Simulation summary

- YGaSe2 in R-3m: PET-OMat-S (machine-learned potential) formation energy -1.27 eV/atom
- Ba2Au6ZnGa in R-3m: DFT (PBEsol) formation energy -0.48 eV/atom
- ZnCd2SeTe2 in No. 36: rMS-RPBEl (remark: doubtful: it includes the strain energy of another functional's geometry) formation energy -0.48 eV/atom
- Ca2Zn7In intermetallic in No. 115: HSE06 hybrid DFT formation energy -0.21 eV/atom